Simulation summary

Q: What does DFT-LDA give for Bi substituting for Se (site 3 of 4) in delta-GaSe [P63mc] (1 in 24)?
A: The calculated gap between filled and empty levels is 0.000 eV.

Q: What does WC give for substitutional tellurium on the sulfur site (next to 2 Sn and 1 Ti) in a sheet of Sn3TiS2Se6 (25% Te doping)?
A: The calculated gap between filled and empty levels is 0.131 eV.

Task: estimate the DFT (r2SCAN) result for neutral arsenic on the phosphorus site (site 2 of 2) in In3PAsSb [Pmm2, No. 25] (24-site supercell).
Answer: calculated gap between filled and empty levels 0.045 eV

Q: What does hybrid DFT (HSE06) give for substitutional tungsten on the arsenic site in tantalum monoarsenide [I41md, No. 109] (10% W doping)?
A: The calculated gap between filled and empty levels is 0.000 eV.

Q: What does MN15 give for substitutional silicon on the arsenic site in Ga3InP3As [R3m, No. 160] (1/4 substitution)?
A: The calculated gap between filled and empty levels is 0.000 eV.

Task: estimate the rev-vdW-DF2 result for substitutional phosphorus on the nitrogen site (site 1 of 3) in ScYN2 [C2, No. 5] (1/24 substitution).
Answer: calculated gap between filled and empty levels 0.051 eV

Q: What does hybrid DFT (HSE06) give for substitutional tungsten on the niobium site in Ga2Nb3C [P4132, No. 213] (1/12 substitution)?
A: The calculated gap between filled and empty levels is 0.000 eV.

Task: estimate the r2SCAN+D4 result for substitutional chlorine on the selenium site (site 3 of 4) in Cd5MgSe4Te2 [P3m1, No. 156] (1/12 substitution).
Answer: calculated gap between filled and empty levels 0.000 eV

Task: estimate the vdW-DF3-opt1 result for a neutral oxygen-site vacancy (site 3 of 3) in CuLaO3 [P21/c, No. 14] (40-site supercell).
Answer: calculated gap between filled and empty levels 0.416 eV

Q: What does r2SCAN+rVV10 give for Fe substituting for Ga (site 8 of 8) in Ga4As3Sb [P1] (1 in 16) (remark: doubtful: the moment doesn't fit the electron count, so bands are partly filled on this k-mesh)?
A: The calculated gap between filled and empty levels is 0.000 eV.

Task: estimate the hybrid DFT (HSE06) result for VTa3N4 [P-6m2, No. 187].
Answer: calculated gap between filled and empty levels 0.000 eV

Task: estimate the DD-r2SCANH result for substitutional phosphorus on the oxygen site (2-fold site) in rubidium iodate [Pmn21, No. 31] (1/24 substitution).
Answer: calculated gap between filled and empty levels 3.166 eV, net spin moment of the cell 1 μB and largest spin moment on one atom 0.503 μB